First-principles data

RuIrPdPt (P4mm), 99Ru nuclear gamma resonance (NGR) spectrum / DFT (r2SCAN) / δIS (Ru, rel. to Ru metal) -0.15 mm/s / Ru quadrupole coupling constant -0.11 mm/s / EFG tensor eigenvalue Vzz for Ru -1.45 ×10²¹ V/m² / Ru-site field-gradient asymmetry parameter 0.00